Formula  Case  Theory  Remark  Transition level above valence band of bixbyite In2O3 (+3/+2) [eV]
one W atom replacing In in the vicinity of the bixbyite-type In2O3(001)/amorphous Al2O3 interface  distance to interface 1: 6.6 Å, bixbyite In2O3 side  DFT (r2SCAN)  one site in one model; one charge is only metastable; the same calculation in HSE06 missed its lab check  1.90